{"compound": "Mg4CuAu3", "space_group": "R-3m", "method": "DFT-r2SCAN", "resistivity–mean free path product along the worst axis [×10⁻¹⁶ Ω m²]": 10.4}
{"compound": "orthorhombic Hf3CBi2", "space_group": "Immm", "method": "r2SCAN+rVV10", "resistivity–mean free path product along the worst axis [×10⁻¹⁶ Ω m²]": 52.9}
{"compound": "hexagonal Y4ZnN2S", "space_group": "P-6m2", "method": "DFT-r2SCAN", "resistivity–mean free path product along the worst axis [×10⁻¹⁶ Ω m²]": 330}
{"compound": "tetragonal Ca2Rh5ZnB2 (calcium rhodium zinc boride)", "space_group": "P4/mbm", "method": "DFT-r2SCAN", "resistivity–mean free path product along the worst axis [×10⁻¹⁶ Ω m²]": 29.2}